First-principles data

crystal; symmetry; case; theory; calculated minimum direct band gap [eV]; expt.
TiSn2S3Se3; P3m1; +2.4% biaxial strain in the (0001) plane, other dimensions held; PBE+D3(BJ); 0.424; -
tetragonal Nb2LaAgO7; I-4m2, tetragonal; -; PBEsol; 0.887; -
monoclinic BiSbSeTe2; Cm, monoclinic; uniaxially strained by -0.8% along [100]; r²SCAN+D3(BJ); 0.398; -
4H-elemental silicon; -; -; SCAN; 1.686; Si (Fd-3m): smallest direct gap = 3.48 eV
tetragonal Zn5MgO6; P-4m2, tetragonal; uniaxially strained by +1.5% along [100]; PBE0@PBE; 3.370; -
orthorhombic arsenic mononitride (AsN); Cmc21, orthorhombic; -; HSE06@PBE; 2.609; -
hexagonal AlB5As6; P-62m, hexagonal; -; r²SCAN+rVV10; 0.734; -
trigonal MoSSe; P-3m1, trigonal; -; r²SCAN+rVV10; 1.649; -
cubic hafnium orthosilicate (HfSiO4); F-43m, cubic; -; PBE0@PBE; 7.148; -
cubic InK3Cl6; Fm-3m, cubic; -; HSE06@PBE; 5.106; -
zinc-blende carborundum; -; -; PBEsol0; 6.459; smallest direct gap = 6.0 eV (cubic, 300 K)
tetragonal lead titanium oxide; P4mm, tetragonal; uniaxially strained by +1.6% along [001]; GW (G₀W₀@PBE); 4.491; -
HfZrSeS3O2; -; sheet, +1% biaxial strain in its plane; PBEsol; 1.302; -
SnSiO4; P21; at 1.5 GPa; HSE06@PBE; 4.209; -
Sb2S3; Pnma; -; PBE+D3(BJ); 1.204; smallest direct gap = 1.72 eV (single crystal, direct, optical absorption)
ZnSnO2; Imma; -; HSE06@PBE; 2.680; -
PdTe2; -; sheet; r²SCAN; 1.479; -
monoclinic AgKH2O2; Pm, monoclinic; -; PBE; 1.247; -
monoclinic Al3As2Sb; Cm, monoclinic; +1% (001) biaxial strain; PBEsol; 1.032; -
LiC; Immm; -; HSE06; 4.583; -
h-BN-type magnesia; -; -; r²SCAN; 4.093; MgO (rock-salt, Fm-3m): band gap = 8.0 eV (approximate value)
orthorhombic TiZrSr2O6; Amm2, orthorhombic; -; vdW-DF; 3.182; -
hexagonal phosphorus(V) fluoride (PF5); P63/mmc, hexagonal; applied [1-100]–[0001] shear of +6.75%; GLLB-SC; 12.77; -
cubic tripotassium antimonide; Fm-3m, cubic; -; GW (G₀W₀@PBE); 1.581; band gap = 1.4 eV (cubic, p-type)